First-principles data

According to HSE06 on r2SCAN geometries, a Ga atom (bonded to 5 O; 3.54 Å from the defect) at interstitial H (charge -1; as a hydroxyl; nearest metals Ga at 2.4 Å, Ga at 2.7 Å, In at 2.7 Å, Ga at 2.8 Å and In at 3.2 Å) in a-InGaO (In:Ga = 1:5) (remark: such values missed their lab check; a learned potential made the glass; it may ionize in a larger cell; metals trap two of the electrons, and in HSE06 such forms are almost never as stable as charge +1) has a ⁷¹Ga quadrupolar coupling constant C_Q of 8.4 MHz. According to LAK on r2SCAN geometries, a Ga atom (bonded to 4 O; 3.88 Å from the defect) at an O vacancy holding one H (charge +1; as H on metal; the missing O was bonded to 2 Ga and 1 Zn; nearest metals Ga at 1.6 Å, Zn at 2.3 Å, Ga at 2.8 Å, Ga at 2.8 Å and Ga at 3.2 Å) in a-GaZnO (Ga:Zn = 5:1) (remark: such values missed their lab check; a learned potential made the glass; the sign means little, as η is near 1) has a ⁷¹Ga quadrupolar coupling constant C_Q of 12.2 MHz. According to LAK on r2SCAN geometries, a Ga atom (bonded to 5 O at 1.83 to 2.06 Å) in amorphous In-Ga-Zn oxide (In:Ga:Zn = 1:4:1) (defect-free, quenched sample 7) (remark: such values missed their lab check; a learned potential made the glass; the sign means little, as η is near 1) has a ⁷¹Ga quadrupolar coupling constant C_Q of 10.4 MHz. At the LAK on r2SCAN geometries level, a Ga atom (bonded to 4 O at 1.82 to 1.88 Å) (the higher in coupling of 2 such) in a-GaZnO (Ga:Zn = 2:1) (defect-free quenched configuration #6) (remark: such values missed their lab check; a learned potential made the glass) shows a ⁷¹Ga quadrupolar coupling constant C_Q of 17.5 MHz. According to LAK on r2SCAN geometries, a Ga atom (with a share of the trapped electrons; neighbours O at 1.87, 1.89 and 1.96 Å; nearest metal Ga at 2.49 Å; 1.41 Å from the defect) at an O vacancy (charge 0; the missing O was bonded to 2 Ga; nearest metals Ga at 1.4 Å, Ga at 1.6 Å, Ga at 2.7 Å, Ga at 3.6 Å and Ga at 3.6 Å) in amorphous Ga2O3 (remark: such values missed their lab check; a learned potential made the glass) has a ⁷¹Ga quadrupolar coupling constant C_Q of 25.1 MHz and a ηQ of 0.63. At the r²SCAN level, a Ga atom (bonded to 4 O; to 5 O without the defect; 2.70 Å from the defect) at an O vacancy holding two H (charge +2; as one H on metal and a hydroxyl; the missing O was bonded to 2 In and 1 Ga; nearest metals Ga at 1.9 Å, In at 2.3 Å, In at 2.4 Å, In at 3.4 Å and Ga at 3.5 Å) in a-InGaO (In:Ga = 1:2) (remark: such values missed their lab check; a learned potential made the glass; includes a lasting rearrangement of the glass; the sign means little, as η is near 1) shows a ⁷¹Ga quadrupolar coupling constant C_Q of 28.7 MHz and a ηQ of 0.99.